We ran optB86b-vdW on ThSe₂Cl₂ (C2/m, #12) (remark: doubtful: it includes the strain energy of another functional's geometry) and found that its formation energy from the elements is -1.7 eV atom⁻¹.